{"compound": "Lu7Ru2Te2", "space_group": "Imm2", "system": "(011) surface", "method": "r2SCAN", "specific surface energy [J/m²]": 0.77}
{"compound": "L10 CoPt", "space_group": "No. 123", "method": "r²SCAN+rVV10", "ρ [g cm⁻³]": 15.98, "energy above the lowest-energy combination of other phases [meV/atom]": 5, "cohesive energy (E_coh) [eV atom⁻¹]": 5.69, "D(EF) [per eV per atom]": 0.69, "expt.": "CoPt (phase not stated): density 15.74 g/cm³ (annealed, partially ordered)"}
{"compound": "Hg2MgS3", "space_group": "No. 44", "system": "start: r²SCAN", "method": "GW (G0W0 from r²SCAN)", "calculated band gap Eg [eV]": 1.73}
{"compound": "Ca2HfO4", "space_group": "No. 61", "system": "(001) surface plane", "method": "the study of adsorption in HSE06+D4 (starting from r²SCAN's structures)", "HSE06+D4 adsorption energy of fluorine [eV]": 0.561}
{"compound": "O8Si2V3", "space_group": "No. 64", "system": "(001) surface plane", "method": "r²SCAN+rVV10", "specific surface energy [J/m²]": 2.31}
{"compound": "Hf3GeC2", "space_group": "P63/mmc", "method": "r2SCAN", "ρ [g cm⁻³]": 11.87, "energy above the lowest-energy combination of other phases [meV/atom]": -8, "cohesive energy (E_coh) [eV atom⁻¹]": 7.35, "D(EF) [per eV per atom]": 0.25}
{"compound": "SbScZr", "space_group": "No. 129", "system": "no spin", "method": "r2SCAN", "volume [Å³ per atom]": 23.2}
{"compound": "C4H4I2", "space_group": "No. 2", "method": "r²SCAN+rVV10", "net spin moment [μ_B/atom]": 0.00}
{"compound": "SScSe", "space_group": "No. 12", "method": "HSE06", "calculated smallest direct band-gap energy Eg,dir [eV]": 1.86, "calculated energy gap including spin-orbit interaction [eV]": 1.77}
{"compound": "Co2Dy2Ga", "space_group": "No. 71", "system": "(001) surface plane", "method": "RPBE", "remark": "relaxed again to a b axis 9% longer than its try's", "RPBE-calculated carbon adsorption energy ΔE_C* [eV]": 1.47}
{"compound": "monoclinic CaO6Sr2W", "method": "r2SCAN", "modulus of rigidity (G) [GPa]": 65, "elastic modulus [GPa]": 167}
{"compound": "O12Sc6W", "space_group": "No. 148", "system": "(0001) surface plane", "method": "r2SCAN", "specific surface energy [J/m²]": 0.89}
{"compound": "La2Rh3Al5", "space_group": "Ibam", "system": "(101) surface", "method": "r2SCAN", "specific surface energy [J/m²]": 1.26}
{"compound": "O3Rb3Tl", "space_group": "No. 14", "method": "r2SCAN", "net spin moment [μ_B/atom]": 0.00}
{"compound": "Cu2Ga2TeSe3", "space_group": "C2", "method": "the study of doping limits (r²SCAN, against HSE06's band edges)", "E_CBM − E_pin for n-type doping [eV]": 0.456, "p-type pinning energy relative to the VBM [eV]": -0.19}
{"compound": "Nb8O14Sr", "space_group": "No. 55", "system": "N interstitial", "method": "PBEsol", "effective volume of one added nitrogen atom [Å^3]": 5.4, "difference in total cell magnetic moment (with minus without one interstitial N atom) [μ_B]": 0.00}